Calculated properties

HF on the silanol-free α-quartz SiO2(0001) surface terminated by Si–O–Si bridges, molecular adsorption, coverage 0.70 nm⁻²
functional: RPA+rSE@PBEsol//r²SCAN+rVV10
remark: not checked against measurements
adsorbate binding energy Eb (more negative = stronger binding): -0.22 eV